Calculations on Ti₂RuAu(110) surface (space group P4/mmm) (slab thickness = 4.3 Å) with r²SCAN yield a work function of 4.20 eV.
Calculations on Cd₂HgZn₃Te₆ (space group P31m) with MACE-MPA-0 (machine-learned potential) yield an incompressibility of 39 GPa.
With r²SCAN, we obtain for a substitutional aluminum impurity at the germanium site (Al_{Ge}) (site 2 of 3) in ZrNi₆Ge₆ (space group P3̄1m) (1-in-18 replacement) a lattice parameter a of 5.065 Å, a c lattice constant of 7.765 Å, an average of the 6 shortest interatomic distances from the doping site of 2.462 Å and a relative change in mean atomic volume of -0.106 %.
With PBEsol, we obtain for Ag₂HgGeTe₄(100) surface (space group I4̄2m) (slab thickness = 9.5 Å) a VBM depth below vacuum of 5.18 eV.
Calculations on Cs₂MnSnTe₄(001) surface (space group Fddd) (slab thickness = 6.3 Å) with PBEsol yield an E_vac − E_CBM of 3.22 eV.
Calculations on TaNb₄Mn₅(101) surface (space group P4/mmm) (slab thickness = 11.9 Å) with vdW-DF3-opt1 yield a density of electronic states g(E) within roughly 0.2 eV on either side of the Fermi level of 0.815 states/eV per atom.
Calculations on a neutral Cd-on-Ga antisite in CuCd2GaS4 (space group Cm) (32-atom cell) with mTASK yield a calculated largest gap near EF of 1.199 eV and a calculated energy of the lowest unoccupied state relative to the highest occupied state of 0.000 eV.
With r²SCAN, we obtain for Al substituting for Zn in Ca2Cu4ZnGe3 (space group P-4m2) (1 in 4) a lattice parameter a of 4.091 Å, a c lattice constant of 10.20 Å, an average of the 4 shortest interatomic distances from the doping site of 2.453 Å and a relative change in mean atomic volume of 0.021 %.
Calculations on a substitutional aluminum impurity at the magnesium site (Al_{Mg}) (13-fold site) in Mg₅Pd₂Cu (space group Pbam) (1-in-20 replacement) with r²SCAN+rVV10 yield a density of electronic states g(E) within roughly 0.4 eV on either side of the Fermi level of 0.317 states/eV per atom.
Calculations on MgZn₃Te₄(112̄0) surface (space group P3m1) (slab thickness = 10.8 Å) with LDA yield an E_vac − E_CBM of 3.58 eV.
With MS0, we obtain for a neutral calcium monovacancy (V_{Ca}) in CaMg₂La (space group Fm3̄m) (supercell of 32 atoms) a density of electronic states g(E) within roughly 0.4 eV on either side of the Fermi level of 0.840 states/eV per atom.
Calculations on Fe3Pd2Pt2Ni2 (space group Cm) with PBEsol yield a net magnetization of 1.26 Bohr magnetons per atom.
With r²SCAN, we obtain for LiMgInO₃ (space group Imm2) an E_form of -2.33 eV/atom.
With MACE-MPA-0 (machine-learned potential), we obtain for TaNb₂VC₂(112̄0) surface (space group P3m1) (slab thickness = 4.6 Å) a surface formation energy of 2.88 J/m².
With r²SCAN, we obtain for SrSc₂Te₄ (space group P2₁/m) a lattice parameter a of 4.275 Å, a b-axis length of 14.67 Å and a c lattice constant of 7.290 Å.
Calculations on Mg₂MnCoNi₄N₂ (space group I4/mmm) with r²SCAN (remark: not the ground state) yield a density of electronic states g(E) within roughly 0.4 eV on either side of the Fermi level of 0.514 states/eV per atom, an electron spin polarization in an energy window around EF of -22.23 %, a Hill shear modulus of 79.57 GPa, a mixing enthalpy with respect to P4/mmm MgCoNi₂N and P4/mmm MgMnNi₂N of 5.335 meV/atom, a polycrystalline transverse sound velocity of 3.547 km/s and a Debye temperature from elastic constants of 527.6 K.